Calculated properties

Crystal, Space group, System, Method, Remark, Result, measured
CeOS, F-43m, -, r2SCAN+D3(BJ), -, calculated smallest direct gap 1.420 eV, -
ErTaO4, I-4m2, -, DFT (PBEsol), -, lattice constant a 3.987 Å; lattice constant c 10.91 Å; density 7.891 g/cm³; mean distance to the nearest neighbour 2.009 Å, -
BaSrHf2O6, P4/mmm, -1% uniaxial deformation along [001], DFT (PBEsol), -, calculated band gap 3.7 eV, -
Hf2TaS5Se, Cm, (001) plane strained biaxially by +3%, DFT (LDA), -, density of states within about 0.2 eV of the Fermi level 0.323 states/eV per atom, -
InGaAs2, P3m1, -1% biaxial strain in the (10-10) plane, PET-OMat-S (machine-learned potential), -, lowest optical phonon at the zone centre (negative if imaginary) 42.21 cm⁻¹, -
Sn3S2Se4, R3, at 1 GPa, PBE+D3(BJ), without LO-TO splitting, highest zone-center phonon 296 cm-1, -
NbPtSe4, C2/m, -, PBE+D3(BJ), -, density 7.834 g/cm³; mean distance to the nearest neighbour 2.558 Å; lattice constant a 12.96 Å; lattice constant b 3.607 Å; lattice constant c 6.229 Å; β of the conventional cell 118.5 °, -
ScSbSe2Te, -, "ultrathin sheet, ε_biax = +0.5% in plane", HSEsol, -, calculated band gap 1.5 eV, -
GeSi5C5Sn, P3m1, -, TPSS, -, calculated band gap 0.0 eV, -
LaYAl2O6, R32, (0001) plane strained biaxially by -0.8%, DFT (PBE), -, strain normal to the (0001) plane 0.388 %, -
Ti4NiP, P4/mcc, -, PET-OMat-S (machine-learned potential), -, formation energy -0.6 eV/atom, -
MgRuP2, R3m, in the unit cell of CdRuP2, rSCAN, -, calculated band gap 0.0 eV, -
Ti2NbC2N, I4mm, -3% uniaxial deformation along [100], PET-OMAD-S (machine-learned potential), -, volume 10 Å³/atom, -
C, Ia-3, -, DFT (r2SCAN), -, density 3.567 g/cm³; mean distance to the nearest neighbour 1.450 Å; lattice constant a 4.473 Å; shortest distance from C to another atom 1.450 Å, C (phase not stated): density 2.25 g/cm³
CoNiCuAl3, P3m1, -, EAM (force field), without LO-TO splitting, highest zone-center phonon 296 cm-1, -
Rb6BiAs, P4/mmm, at 3 gigapascals, HSE06+D3(BJ), -, calculated band gap 1.2 eV, -